Calculated properties

At the DFT-r2SCAN level, the Au_Ru defect (site 5 of 11) in trigonal Rh3Ru11 [P3m1] (9.09% Au doping) shows a near-Fermi-level density of states (DOS, window half-width ≈ 0.4 eV) of 0.936 states/eV per atom.

According to vdW-DF2, hexagonal C2InSnY4 [P-6m2] has a near-Fermi-level density of states (DOS, window half-width ≈ 0.4 eV) of 0.556 states/eV per atom.

According to DFT-PBEsol, orthorhombic CrNiP2Sr [F222] has a near-Fermi-level density of states (DOS, window half-width ≈ 0.4 eV) of 0.648 states/eV per atom.

According to DFT-HSE06, the Ba_Ca defect in tetragonal CaHfPd6 [P4/mmm] (1 of 4 replaced) has a near-Fermi-level density of states (DOS, window half-width ≈ 0.4 eV) of 0.218 states/eV per atom.

At the r2SCAN+D3(BJ) level, ZrTi2N4 [Cmcm] shows a near-Fermi-level density of states (DOS, window half-width ≈ 0.4 eV) of 0.074 states/eV per atom.

According to r2SCAN+D3(BJ), the V_Hf^{×} defect (site 2 of 2) in trigonal Hf2NbS10Zr2 [P3m1] (45 atoms per supercell) (remark: doubtful: the cells may differ in a second way, such as a distortion that only some of them made, so their differences needn't come from the stated change) has a near-Fermi-level density of states (DOS, window half-width ≈ 0.4 eV) of 0.113 states/eV per atom.

At the DFT-PBEsol level, a neutral Mg-on-Pt antisite (next to 8 Mg and 6 Pt) in Mg5IrPt4 [P4/mmm] (40-atom cell) shows a near-Fermi-level density of states (DOS, window half-width ≈ 0.4 eV) of 0.364 states/eV per atom.

At the DFT-HSE06 level, a neutral Pt vacancy (site 1 of 4) in Pt9AuCu2 [P4/mmm] (48-atom cell) shows a near-Fermi-level density of states (DOS, window half-width ≈ 0.4 eV) of 0.584 states/eV per atom.

According to DFT (LDA), tetragonal AsNiZn [P4/nmm] has a near-Fermi-level density of states (DOS, window half-width ≈ 0.4 eV) of 0.464 states/eV per atom.

At the DFT-PBEsol level, the V_Se^{×} defect (site 2 of 3) in monoclinic Hf2Se3Te [C2/m] (24 atoms per supercell) shows a near-Fermi-level density of states (DOS, window half-width ≈ 0.4 eV) of 0.356 states/eV per atom.

According to HSEsol, the Nb_W defect (site 1 of 2) in hexagonal C5MoW4 [P-6m2] (1 of 16 replaced) has a near-Fermi-level density of states (DOS, window half-width ≈ 0.4 eV) of 0.143 states/eV per atom.

At the MS-B86bl level, monoclinic MgScZn3 [P2_1/m] shows a near-Fermi-level density of states (DOS, window half-width ≈ 0.4 eV) of 0.487 states/eV per atom.

According to DFT-r2SCAN, tetragonal AgGaSn2 [P4/mmm] has a near-Fermi-level density of states (DOS, window half-width ≈ 0.4 eV) of 0.373 states/eV per atom.

According to DFT (LDA), the Si_Ge^{×} defect (site 1 of 4) in triclinic CGeSi [P1] (48 atoms per supercell) has a near-Fermi-level density of states (DOS, window half-width ≈ 0.4 eV) of 0.133 states/eV per atom.

According to DFT-r2SCAN, the Hg_In defect in rhombohedral CoHfInPt [R3m] (1 of 8 replaced) has a near-Fermi-level density of states (DOS, window half-width ≈ 0.4 eV) of 0.330 states/eV per atom, a total spin magnetic moment of the cell of 0.007 Bohr magnetons and a maximum atom-resolved spin moment of 1.707 Bohr magnetons.

At the DFT-HSE06 level, orthorhombic N5Ta3W2 [Amm2] shows a near-Fermi-level density of states (DOS, window half-width ≈ 0.4 eV) of 0.292 states/eV per atom.

According to DFT-PBEsol, rhombohedral BaCa3Ir [R-3m] has a near-Fermi-level density of states (DOS, window half-width ≈ 0.4 eV) of 0.778 states/eV per atom.

According to MS0, HfIr4Al3 [P4/mmm] has a near-Fermi-level density of states (DOS, window half-width ≈ 0.4 eV) of 0.270 states/eV per atom.

According to DFT-r2SCAN, the Zn_Pt defect in cubic Cu4LaPt [F-43m] (1 of 4 replaced) has a near-Fermi-level density of states (DOS, window half-width ≈ 0.4 eV) of 0.445 states/eV per atom.

At the rVV10 level, the P_S defect in trigonal Pt2SSe5Sn [P3m1] (1 of 4 replaced) shows a near-Fermi-level density of states (DOS, window half-width ≈ 0.4 eV) of 0.243 states/eV per atom.

At the rev-vdW-DF2 level, the Cd_Cu defect in orthorhombic Cu2LaO4Sb2Se2 [Fmmm] (1 of 6 replaced) (remark: doubtful: the average over energy may be far from the value at the Fermi level itself, and can even change the other way) shows a near-Fermi-level density of states (DOS, window half-width ≈ 0.4 eV) of 0.209 states/eV per atom.

According to DFT (LDA), trigonal AlAs2In5N4 [P3m1] has a near-Fermi-level density of states (DOS, window half-width ≈ 0.4 eV) of 0.170 states/eV per atom.

According to r2SCAN+SOC, the Sn_Pb defect in hexagonal La5Pb3Sb [P6_3/mcm] (16.7% Sn doping) has a near-Fermi-level density of states (DOS, window half-width ≈ 0.4 eV) of 0.721 states/eV per atom.

According to DFT-r2SCAN, tetragonal As2BaCuMg [I-4m2] has a near-Fermi-level density of states (DOS, window half-width ≈ 0.4 eV) of 0.467 states/eV per atom.